DFT results

rev-vdW-DF2//r2SCAN+rVV10 predicts that the reaction HfCl4 → HfCl3* + Cl* at a full inhibitor layer of imidazole (bound by imidazole → C3H3N2* + ½ H2; 4.4 per nm²) on bare Ru(0001) (1.57 nm² cell) (remark: not checked against measurements; the inhibitors move aside, over an unknown barrier) has a reaction energy from the separated reactants to the adsorbed products of -1.00 eV.

optB88-vdW//r2SCAN+rVV10 gives the reaction O-H* + MoCl5 → O-MoCl4* + HCl (with that O pulled off the surface) on hydroxylated monoclinic HfO2(-111), with 2.3 terminal OH and 2.3 bridging OH per nm² (1.31 nm² cell) (remark: not checked against measurements; other bonds change too) a reaction energy from the separated reactants to the adsorbed products of -2.99 eV, a ΔE_rxn (separated reactants → separated products) of -2.52 eV and an E_des of the gaseous product of 0.46 eV.

optB88-vdW//r2SCAN+rVV10 predicts that the reaction Mo(CO)6 → Mo(CO)5* + CO* at a full inhibitor layer of acetylacetone (enol) (bound by Hacac → C5H7O2* + ½ H2; 3.4 per nm²), less one molecule per cell, on pristine (100) surface of TiN (1.78 nm² periodic slab model) (remark: not checked against measurements) has a reaction energy from the separated reactants to the adsorbed products of -0.22 eV.

HSE06-D3(BJ)//r2SCAN+rVV10 predicts that the reaction Ru(PhEt)(Et-chd) → Ru(PhEt)* + Et-chd (Ru(PhEt)(Et-chd) = (1-ethyl-1,4-cyclohexadiene)(ethylbenzene)ruthenium) on amorphous SiO2 with 4.1 Si-CH3 per nm² (1.45 nm² cell) (remark: not checked against measurements; may include the release of crowding strain; one patch of a glass that a learned potential made; the slab may have a lower form) has a ΔE_rxn (separated reactants → separated products) of 2.22 eV.

r2SCAN+rVV10 predicts that the reaction Ru(EtCp)2 → Ru(EtCp)* + EtCp* (Ru(EtCp)2 = bis(ethylcyclopentadienyl)ruthenium) on disordered RuO2/Ru(0001) with 3.8 OH nm⁻², a stand-in for ruthenium's native oxide (1.57 nm² periodic slab model) (remark: not checked against measurements; one patch of a glass that a learned potential made) has a reaction energy from the separated reactants to the adsorbed products of 0.20 eV.

optB88-vdW//r2SCAN+rVV10 gives the reaction Ru(tmm)(CO)3 → RuC6H6O2* + CO* (Ru(tmm)(CO)3 = tricarbonyl(trimethylenemethane)ruthenium) at a full inhibitor layer of aniline (bound by aniline → C6H6N* + ½ H2; 3.9 per nm²) on Mo(110)-(2×1)-O (0.5 ML, threefold hollow sites) (1.82 nm² periodic slab model) (remark: not checked against measurements; the inhibitors move aside, over an unknown barrier) a reaction energy from the separated reactants to the adsorbed products of 1.60 eV.

optB88-vdW//r2SCAN+rVV10 gives the reaction O-H* + Ru(EtCp)2 → O-Ru(EtCp)* + EtCpH (Ru(EtCp)2 = bis(ethylcyclopentadienyl)ruthenium) at a full inhibitor layer of pyridine (bound by pyridine → C5H4N* + H*; 2.0 per nm²) on OH-terminated a-MoO3 (4.1 OH/nm²) as a model for molybdenum native oxide (1.46 nm² periodic slab model) (remark: not checked against measurements; a structure isn't fully relaxed; its electronic state is in doubt; one patch of a glass that a learned potential made) a ΔE_rxn (separated reactants → separated products) of 0.99 eV.

r2SCAN+rVV10 gives the reaction N-H* + Ni(dmap)2 → N-Ni(dmap)* + Hdmap (Ni(dmap)2 = bis(1-dimethylamino-2-propoxo)nickel) on amorphous Si3N4 with 4.3 NH2 and 4.3 NH per nm² (2.33 nm² cell) (remark: not checked against measurements; its edge-sharing tetrahedra may be unusually reactive; one patch of a glass that a learned potential made; the slab has a lower form) a ΔE_rxn (separated reactants → separated products) of 0.91 eV and a ΔE_r for non-interacting reactants going to non-interacting products, with the surface annealed of 0.62 eV.

rev-vdW-DF2//r2SCAN+rVV10 gives the reaction AlMe3 → AlMe2* + Me* (AlMe3 = trimethylaluminium) at a full inhibitor layer of butanethiol (bound by BuSH → C4H9S* + ½ H2; 6.1 per nm²), less one molecule per cell, on pristine W(110) (1.48 nm² periodic slab model) (remark: not checked against measurements; the inhibitors move aside, over an unknown barrier; the reference layer relaxed to a lower form) a reaction energy from the separated reactants to the adsorbed products of -1.00 eV.

rev-vdW-DF2//r2SCAN+rVV10 predicts that the reaction [C6H5N]H* + Hf(NMe2)4 → [C6H5N]Hf(NMe2)3* + HNMe2 (Hf(NMe2)4 = tetrakis(dimethylamido)hafnium) at a full inhibitor layer of aniline (bound by aniline → C6H6N* + ½ H2; 3.7 per nm²) on bare Cu(110) (1.08 nm² cell) (remark: not checked against measurements) has a reaction energy from the separated reactants to the adsorbed products of 0.69 eV.

rev-vdW-DF2//r2SCAN+rVV10 predicts that the reaction O-[C6H11]* + Hf(NMe2)4 → O-Hf(NMe2)3* + [C6H11]NMe2* (Hf(NMe2)4 = tetrakis(dimethylamido)hafnium) at a full inhibitor layer of 3-hexyne (bound by hexyne + H* → C6H11*; 2.8 per nm²), less one molecule per cell, on wurtzite CoO(0001) with 5.7 bridging OH per nm² (a model of cobalt's native oxide) (1.40 nm² cell) (remark: not checked against measurements; this method nearly closes the oxide's gap) has a reaction energy from the separated reactants to the adsorbed products of -0.42 eV.

optB88-vdW//r2SCAN+rVV10 gives the reaction Ru(EtCp)2 → C14H17Ru* + H* (by C-H scission; Ru(EtCp)2 = bis(ethylcyclopentadienyl)ruthenium) on bare NiSi(010), in the setting Pnma, whose b is the shortest axis (1.13 nm² cell) (remark: not checked against measurements; the slab has a lower form) a reaction energy from the separated reactants to the adsorbed products of -1.46 eV.

rev-vdW-DF2//r2SCAN+rVV10 predicts that the reaction Ru(chd)(CO)3 → RuC9H8O3* (in which its C bonds to the surface's N; Ru(chd)(CO)3 = tricarbonyl(1,3-cyclohexadiene)ruthenium) on bare cubic TaN(100), distorted (1.54 nm² cell) (remark: not checked against measurements; a structure isn't fully relaxed; its electronic state is in doubt; the ideal slab's distortion is peculiar to this cell) has a reaction energy from the separated reactants to the adsorbed products of -2.29 eV.

optB88-vdW//r2SCAN+rVV10 predicts that the reaction Cl* + Si3H8 → H* + SiH(SiH3)2Cl on Si(100)-(2×1), with one Cl on each dimer atom (1.18 nm² cell) (remark: not checked against measurements) has a reaction energy from the separated reactants to the adsorbed products of -0.52 eV, a ΔE_rxn (separated reactants → separated products) of 0.05 eV and an E_des of the gaseous product of 0.56 eV.